Computed values

crystal; system; theory; remark; quadrupole coupling C_Q of ¹⁷O [MHz]
amorphous InGaZnO4 of low density (4.75 g/cm³); "O atom (bonded to 2 In and 2 Zn; 3.17 Å from the defect) at an O vacancy (charge +2; the missing O was bonded to 2 In, 1 Ga and 1 Zn; nearest metals Ga at 2.1 Å, In at 2.2 Å, In at 2.7 Å, Zn at 2.9 Å and Ga at 3.1 Å)"; LAK on r2SCAN geometries; "such values missed their lab check; a learned potential made the glass; includes a lasting rearrangement of the glass"; -1.94